{"compound": "potassium thallium osmium chloride KTl₂OsCl₈", "space_group": "P2/m, No. 10", "method": "r2SCAN+rVV10 shifted to the HSE06 gap", "theoretical absorption onset energy minus bandgap [eV]": 0.10, "absorption threshold for vertical transitions at α = 10 μm⁻¹ [eV]": 0.90, "direct optical absorption coefficient α at λ = 589 nm [per μm]": 8.4, "theoretical maximum power conversion efficiency of a 0.5 μm thick solar cell from direct absorption [%]": 20.6}